Simulation summary

Calculations on an O atom (neighbours Ga at 1.83 Å (which has 4 O), Zn at 1.93 Å (4 O), Zn at 1.93 Å (4 O)) in amorphous oxide with a metal composition of In:Ga:Zn = 1:3:6 (quenched, defect-free, sample ID 7) with LAK ΔSCF on r²SCAN geometries (remark: not checked against measurements; a learned potential made the glass) yield an O 1s core-level shift (CLS) from the mean O binding energy in the pristine film of -0.09 eV.

Calculations on La on Hf's site next to La on Zr's site in HfZrO4 [Pc] (polar orthorhombic phase, Hf and Zr in alternate (001) planes, charge 0, atom: O with 1 O at 1.50 Å, 2 Hf at 2.21 to 2.27 Å and 1 Zr at 2.40 Å, 4.5 Å from the defect) with HSE06 ΔSCF on r²SCAN geometries (remark: such values missed their lab check) yield an O 1s core-level shift relative to the same site in the perfect crystal of 3.32 eV and an O 1s binding energy minus its site-averaged value in the defect-free lattice of 3.08 eV.

With PBEsol ΔSCF on r²SCAN geometries, we obtain for Mg on In's site next to W on In's site in bixbyite In2O3 [Ia-3] (charge +2, on the In site with 6 O at 2.18 Å and the In site with 6 O at 2.13 to 2.23 Å, atom: O with 1 W at 1.85 Å and 2 In at 2.29 to 2.42 Å, 1.9 Å from the defect) (remark: such values missed their lab check) an O 1s core-level shift relative to the perfect crystal of 1.45 eV.

With PBEsol ΔSCF on HSE06 geometries, we obtain for an O atom (bonded to 3 Hf at 2.08 to 2.27 Å; 2.4 Å from the defect's centre; 4.4 Å into the amorphous HfO2 from the interface) at an O vacancy (charge +2; 5.1 Å into the amorphous HfO2 from the interface) in a stack of amorphous HfO<sub>2</sub>/amorphous Al<sub>2</sub>O<sub>3</sub> heterostructure (remark: atoms' shifts narrowly missed their lab check; one small model of the interface; includes a wider rearrangement of the stack) a defect-induced shift in the O 1s binding energy of the same atom of 0.36 eV, an O 1s initial-state shift referenced to the same atom without the defect of 0.46 eV and a final-state relaxation contribution to the O 1s BE shift vs. the same atom with no defect of -0.10 eV.

Calculations on an O atom (neighbours Ga at 1.81 Å (which has 4 O), Zn at 1.91 Å (4 O), Zn at 1.96 Å (4 O); 2.28 Å from the defect) at an O vacancy (charge +2; the missing O was bonded to 2 Ga and 1 Zn; nearest metals Ga at 2.0 Å, Ga at 2.1 Å, Zn at 2.1 Å, Ga at 2.2 Å and Ga at 3.2 Å) in amorphous Ga-Zn-O with Ga:Zn = 1:1 with HSE06 ΔSCF on r²SCAN geometries (remark: not checked against measurements; a learned potential made the glass; includes a lasting rearrangement of the glass; without the cell's charged background, about 0.2 eV higher per unit of positive charge) yield an O 1s core-level shift (CLS) from the mean O binding energy in the pristine film of -0.38 eV.

With LAK ΔSCF on r²SCAN geometries, we obtain for an O atom (neighbours Zn at 1.88 Å (which has 4 O), In at 2.10 Å (5 O), In at 2.14 Å (6 O); 2.38 Å from the defect) at an O vacancy with one H 3.4 Å away (charge -1; as H on metal; the missing O was bonded to 2 In, 1 Ga and 1 Zn; the metals nearest to the vacant site are In at 1.9 Å, In at 1.9 Å, In at 2.5 Å, Zn at 2.5 Å and Ga at 3.3 Å) in amorphous In-Ga-Zn oxide (In:Ga:Zn = 3:1:1) (remark: not checked against measurements; a learned potential made the glass; metals trap two of the electrons, and in HSE06 such forms are almost never as stable as charge +1; without the cell's charged background, about 0.2 eV higher per unit of positive charge) an O 1s core-level shift (CLS) from the mean O binding energy in the pristine film of -1.53 eV.

Calculations on an O atom (in C4H10GaO3; bonded to H and O; donating an H bond to O) of the adsorbed product of the step O-GaEt2* + O3 → O-GaEt(CH2CH2-OOOH)* (earlier: GaEt3 binds at O-H and loses Et as C2H6) on OH-terminated α-cristobalite SiO<sub>2</sub>(101) bearing 4.9 single Si–OH groups per square nanometer (areal coverage of 0.61 per square nanometer) with PBEsol ΔSCF on r²SCAN+rVV10 geometries (remark: not checked against measurements; the product may have lower forms; less sure, as electrons probably drifted into a level that the hole pulls down) yield an O 1s core-level shift with respect to O bound to another O in gaseous O<sub>3</sub> of -3.20 eV.

With LAK ΔSCF on r²SCAN geometries, we obtain for an O atom (neighbours Ga at 1.95 Å (which has 4 O), In at 2.15 Å (5 O), In at 2.17 Å (6 O), Zn at 2.28 Å (4 O); 2.02 Å from the defect) at an O vacancy holding one H (charge -1; as H on metal; the missing O was bonded to 1 In and 2 Zn; nearest metals Zn at 1.8 Å, Zn at 2.0 Å, In at 2.1 Å, In at 3.3 Å and Ga at 3.4 Å) in amorphous oxide with a metal composition of In:Ga:Zn = 3:1:2 (remark: not checked against measurements; a learned potential made the glass; it may ionize in a larger cell; metals trap two of the electrons, and in HSE06 such forms are almost never as stable as charge +1; without the cell's charged background, about 0.2 eV higher per unit of positive charge) an O 1s core-level shift (CLS) from the mean O binding energy in the pristine film of -0.48 eV.

Calculations on an O atom (bonded to 1 Si at 1.61 Å and 1 Hf at 1.99 Å with an angle of 133°; 3.3 Å from the defect's centre; 0.7 Å into the amorphous SiO2 from the interface) at interstitial H (charge -1; 2.3 Å into the amorphous SiO2 from the interface) in a stack of amorphous HfO2 on amorphous SiO2 with r²SCAN ΔSCF on HSE06 geometries (remark: atoms' shifts narrowly missed their lab check; one small model of the interface) yield a defect-induced shift in the O 1s binding energy of the same atom of -0.48 eV.

With r²SCAN ΔSCF on HSE06 geometries, we obtain for an O atom (bonded to 2 Ge at 1.76 Å with an angle of 136°; 3.5 Å from the defect's centre; 0.9 Å into the amorphous GeO2 from the interface) at a Ge dangling bond (backed by three Ge) (charge 0; spin moment 1 μB; 1.5 Å into the Ge from the interface) in a stack of GeO<sub>2</sub> film on the Ge(001) substrate (remark: atoms' shifts narrowly missed their lab check; one small model of the interface; the mean of any spin-split line) a defect-induced shift in the O 1s binding energy of the same atom of -0.07 eV.

Calculations on an O atom (in C10H14IrO4; bonded to C and Ir, and to Hf of the surface) of the adsorbed product of the step O-H* + Ir(acac)3 → O-Ir(acac)2* + Hacac on OH-terminated m-HfO<sub>2</sub>(-111) (terminal OH: 2.3 nm⁻², bridging OH: 2.3 nm⁻²) (areal coverage of 0.76 per square nanometer) with HSE06 ΔSCF on r²SCAN+rVV10 geometries (remark: not checked against measurements; the product may have lower forms) yield a core-level O 1s binding-energy shift (relative to O bonded to C and Ir in gaseous Ir(acac)3) of 0.83 eV.

Calculations on the La–H complex (La<sub>Zr</sub>–H<sub>i</sub>) in zircon-type ZrSiO<sub>4</sub> (charge 0, atom: O with 1 Si at 1.60 Å, 1 Zr at 2.17 Å and 1 La at 2.30 Å, 2.3 Å from the defect) with HSE06 ΔSCF on r²SCAN geometries (remark: such values missed their lab check) yield an O 1s core-level shift relative to the perfect crystal of -0.40 eV.

With PBEsol ΔSCF on r²SCAN geometries, we obtain for the F–vacancy complex (F<sub>O</sub>–V<sub>O</sub>) in rutile (TiO<sub>2</sub>) (charge +3, atom: O with 3 Ti at 1.76 to 2.03 Å, 2.8 Å from the defect) (remark: such values missed their lab check) an O 1s core-level shift relative to the perfect crystal of 0.60 eV.

Calculations on a surface O atom (bonded to 5 La; 3.3 Å below the adsorbate-free surface's top heavy atom) beside reacted F2 (split into 2 × F (on La)) on hydroxylated hexagonal La<sub>2</sub>O<sub>3</sub>(0001) surface at a coverage of 10.0 OH nm⁻² (areal coverage of 0.83 per square nanometer) with HSE06 ΔSCF on r²SCAN+rVV10 geometries (remark: its lab check passed, but had no case like this; one of several forms of this termination; the surface is metastable, as it has a lower form; the substrate's O line converged slowly; other products may be lower; a little less sure, as it converged slowly) yield an oxygen 1s core-electron binding energy shift (ΔCEBE) from the same level in the substrate of -0.25 eV.

Calculations on an O atom (of a hydroxyl; neighbours Zn at 1.97 Å (which has 4 O), Zn at 2.08 Å (5 O), Zn at 2.21 Å (5 O); H at 0.976 Å; 0.98 Å from the defect) at interstitial H (charge +1; as a hydroxyl; nearest metals Zn at 2.4 Å, Zn at 2.5 Å, Zn at 2.5 Å, Zn at 2.7 Å and In at 3.2 Å) in amorphous oxide with a metal composition of In:Ga:Zn = 1:1:4 with LAK ΔSCF on r²SCAN geometries (remark: a learned potential made the glass; without the cell's charged background, about 0.2 eV higher per unit of positive charge) yield an O 1s core-level shift (CLS) from the mean O binding energy in the pristine film of 1.82 eV.

Calculations on an O atom (bonded to C; one of 2 alike) of gaseous carbon dioxide (CO2) (gas phase, single molecule) with all-electron r²SCAN ΔSCF on r²SCAN+rVV10 geometries yield an E<sub>B</sub>(O 1s) − E<sub>B</sub>(O 1s of O bonded to 2 H in gas-phase H<sub>2</sub>O) of 1.49 eV.

Calculations on an O atom (bonded to 3 Hf at 2.01 to 2.15 Å; 2.4 Å from the defect's centre; 6.5 Å into the amorphous HfO2 from the other interface) at an O vacancy (charge +2; 5.1 Å into the amorphous HfO2 from the interface) in a stack of amorphous HfO2 on monolayer MoS2 with r²SCAN ΔSCF on HSE06+D3(BJ) geometries (remark: atoms' shifts narrowly missed their lab check; one small model of the interface; includes a wider rearrangement of the stack) yield an O 1s binding energy shift relative to the average inside the defect-free amorphous HfO<sub>2</sub> of 0.93 eV.

With LAK ΔSCF on r²SCAN geometries, we obtain for an O atom (neighbours Ga at 1.88 Å (which has 3 O), Zn at 1.92 Å (4 O), In at 2.09 Å (5 O); 2.92 Å from the defect) at an O vacancy (charge 0; the missing O was bonded to 3 Ga and 1 Zn; nearest metals Ga at 1.4 Å, Ga at 1.8 Å, Ga at 2.4 Å, Zn at 2.5 Å and Ga at 3.7 Å) in amorphous In-Ga-Zn oxide (In:Ga:Zn = 1:4:1) (remark: not checked against measurements; a learned potential made the glass) an O 1s core-level shift (CLS) from the mean O binding energy in the pristine film of -0.52 eV.

Calculations on an O atom (neighbours Ga at 1.90 Å (which has 4 O), Ga at 1.95 Å (4 O), Ga at 2.16 Å (5 O), In at 2.29 Å (6 O); 2.85 Å from the defect) at an O vacancy holding one H (charge -1; as H on metal; the missing O was bonded to 1 In and 2 Ga; nearest metals Ga at 1.5 Å, In at 1.6 Å, Ga at 2.3 Å, Ga at 3.3 Å and In at 3.4 Å) in amorphous In-Ga oxide (In:Ga = 1:2) with HSE06 ΔSCF on r²SCAN geometries (remark: not checked against measurements; a learned potential made the glass; metals trap two of the electrons, and in HSE06 such forms are almost never as stable as charge +1; without the cell's charged background, about 0.2 eV higher per unit of positive charge) yield an O 1s core-level shift (CLS) from the mean O binding energy in the pristine film of 0.43 eV.

Calculations on an O atom (bonded to 3 Si at 1.78 to 1.82 Å; 4.5 Å from the defect's centre; 5.6 Å into the amorphous SiO2 from the interface) at an O vacancy (charge +2; 4.3 Å into the amorphous SiO2 from the interface) in a stack of SiO<sub>2</sub> film on the GaN(1-100) substrate with r²SCAN ΔSCF on HSE06 geometries (remark: atoms' shifts narrowly missed their lab check; one small model of the interface; not converged with the cell's size) yield a defect-induced shift in the O 1s binding energy of the same atom of 2.95 eV.

Calculations on an O atom (bonded to 3 Hf at 1.97 to 2.26 Å; 5.7 Å into the amorphous HfO2 from the interface) in a stack of amorphous HfO<sub>2</sub>/amorphous InGaZnO<sub>4</sub> heterostructure with HSE06 ΔSCF (remark: atoms' shifts narrowly missed their lab check; one small model of the interface) yield an O 1s core-level shift with respect to the mean binding energy in the a-HfO<sub>2</sub> interior of -0.36 eV.

Calculations on an O atom (bonded to 2 Si at 1.63 to 1.70 Å with an angle of 148°; 2.2 Å from the defect's centre; 1.8 Å into the Si from the interface) at a Si vacancy (charge 0; 2.1 Å into the Si from the interface) in a stack of SiO<sub>2</sub> on Si(001), 1.5% biaxial tensile strain with HSE06 ΔSCF (remark: atoms' shifts narrowly missed their lab check; one small model of the interface; atoms move off their sites; includes this model's interface dipole) yield an O 1s binding energy shift relative to the average inside the defect-free amorphous SiO<sub>2</sub> of -1.90 eV.

With PBEsol ΔSCF on HSE06 geometries, we obtain for an O atom (bonded to 1 C at 1.45 Å and 1 Si at 1.64 Å with an angle of 124°; 3.1 Å from the defect's centre; 1.1 Å into the amorphous SiO2 from the interface) at interstitial H (charge 0; spin moment 1 μB; 0.1 Å into the 4H-SiC from the interface) in a stack of SiO<sub>2</sub>/4H-SiC(1-100) (remark: atoms' shifts narrowly missed their lab check; one small model of the interface; the mean of any spin-split line) a defect-induced shift in the O 1s binding energy of the same atom of 0.10 eV.

Calculations on an O atom (bonded to 2 Hf at 2.12 to 2.19 Å and 2 Zr at 2.14 to 2.29 Å; 2.4 Å from the defect's centre; 5.1 Å into the orthorhombic Hf0.5Zr0.5O2 from the interface) at an O vacancy (charge 0; 5.9 Å into the orthorhombic Hf0.5Zr0.5O2 from the interface) in a stack of Hf<sub>0.5</sub>Zr<sub>0.5</sub>O<sub>2</sub> (orthorhombic, (100) orientation) on SiO<sub>2</sub> (amorphous) with r²SCAN ΔSCF on HSE06 geometries (remark: atoms' shifts narrowly missed their lab check; one small model of the interface; the alloy is an ordered stand-in) yield a defect-induced shift in the O 1s binding energy of the same atom of 0.04 eV.

Calculations on an O atom (of a hydroxyl; neighbours Ga at 2.19 Å (which has 6 O), In at 2.25 Å (5 O), In at 2.31 Å (6 O); H at 0.971 Å; 0.97 Å from the defect) at interstitial H (charge +1; as a hydroxyl; nearest metals Ga at 2.5 Å, In at 2.6 Å, Ga at 2.6 Å, In at 2.6 Å and Ga at 2.7 Å) in amorphous In-Ga oxide (In:Ga = 1:5) with r²SCAN ΔSCF (remark: a learned potential made the glass; without the cell's charged background, about 0.2 eV higher per unit of positive charge) yield an O 1s core-level shift (CLS) from the mean O binding energy in the pristine film of 1.45 eV.

Calculations on an O atom (bonded to 4 Hf at 2.11 to 2.27 Å; 2.6 Å from the defect's centre; 5.0 Å into the amorphous HfO2 from the interface) at an O vacancy (charge 0; 6.4 Å into the amorphous HfO2 from the interface) in a stack of amorphous HfO<sub>2</sub>/monolayer WSe<sub>2</sub> stack with HSE06 ΔSCF on HSE06+D3(BJ) geometries (remark: atoms' shifts narrowly missed their lab check; one small model of the interface) yield a defect-induced shift in the O 1s binding energy of the same atom of -0.08 eV.

Calculations on an O atom (bonded to 1 Al at 1.77 Å and 2 In at 2.02 to 2.15 Å; 3.1 Å from the defect's centre; 2.0 Å into the amorphous InGaZnO4 from the interface) at an O vacancy with added S (charge 0; 1.6 Å into the amorphous InGaZnO4 from the interface) in a stack of amorphous Al<sub>2</sub>O<sub>3</sub>/amorphous InGaZnO<sub>4</sub> heterostructure with r²SCAN ΔSCF on HSE06 geometries (remark: atoms' shifts narrowly missed their lab check; one small model of the interface) yield an O 1s binding energy shift relative to the average inside the defect-free amorphous InGaZnO<sub>4</sub> of -0.77 eV.

Calculations on the Ag–Al complex (Ag<sub>Zn</sub>–Al<sub>Zn</sub>) in B4 ZnO (charge 0, atom: O with 1 Al at 1.74 Å, 2 Zn at 1.97 to 1.98 Å and 1 Ag at 2.37 Å, 1.7 Å from the defect) with PBEsol ΔSCF on r²SCAN geometries (remark: such values missed their lab check) yield an O 1s core-level shift relative to the perfect crystal of -0.01 eV.

Calculations on an O atom (of a hydroxyl; neighbours Zn at 2.13 Å (which has 4 O), In at 2.24 Å (6 O), In at 2.40 Å (5 O); H at 0.990 Å; 0.99 Å from the defect) at interstitial H (charge +1; as a hydroxyl; nearest metals Zn at 2.2 Å, In at 2.6 Å, In at 2.7 Å, In at 2.7 Å and In at 2.9 Å) in amorphous In-Zn-O with In:Zn = 1:1 with LAK ΔSCF on r²SCAN geometries (remark: a learned potential made the glass; without the cell's charged background, about 0.2 eV higher per unit of positive charge) yield an O 1s core-level shift (CLS) from the mean O binding energy in the pristine film of 1.42 eV.

With HSE06 ΔSCF, we obtain for an O atom (bonded to 1 H at 0.98 Å, 1 In at 2.06 Å and 1 Ga at 2.12 Å; bonded to the added H; 1.6 Å into the amorphous InGaZnO4 from the interface) at a Ga vacancy with added H (charge +2; spin moment 2 μB; 2.2 Å into the amorphous InGaZnO4 from the interface) in a stack of amorphous SiO2 on amorphous InGaZnO4 (model 2) (remark: atoms' shifts narrowly missed their lab check; one small model of the interface; the mean of any spin-split line; includes a wider rearrangement of the stack; atoms move off their sites) a defect-induced shift in the O 1s binding energy of the same atom of 1.77 eV.

With HSE06 ΔSCF on r²SCAN geometries, we obtain for an O atom (neighbours Ga at 1.91 Å (which has 4 O), In at 2.11 Å (5 O), In at 2.26 Å (6 O), In at 2.30 Å (6 O)) in amorphous oxide with a metal composition of In:Ga:Zn = 10:1:1 (quenched, defect-free, sample ID 6) (remark: not checked against measurements; a learned potential made the glass) an O 1s core-level shift (CLS) from the mean O binding energy in the pristine film of 0.45 eV.

With HSE06 ΔSCF, we obtain for an O atom (bonded to 3 La at 2.26 to 2.37 Å; 3.8 Å from the defect's centre; 6.2 Å into the amorphous La2O3 from the interface) at an O vacancy (charge +1; spin moment 1 μB; 3.5 Å into the amorphous La2O3 from the interface) in a stack of amorphous La<sub>2</sub>O<sub>3</sub>/amorphous HfO<sub>2</sub> heterostructure (remark: atoms' shifts narrowly missed their lab check; one small model of the interface; the mean of any spin-split line) a defect-induced shift in the O 1s binding energy of the same atom of 0.03 eV.